Task: estimate the r²SCAN result for epsilon-Ag₃Sn.
Answer: avg. on-site spring constant k of Ag 55 N/m and avg. on-site spring constant k of Sn 75 N/m

Task: estimate the r²SCAN+rVV10 result for Mg₂TeSe [P3m1, trigonal].
Answer: avg. on-site spring constant k of Mg 87 N/m, avg. on-site spring constant k of Te 105 N/m and avg. on-site spring constant k of Se 98 N/m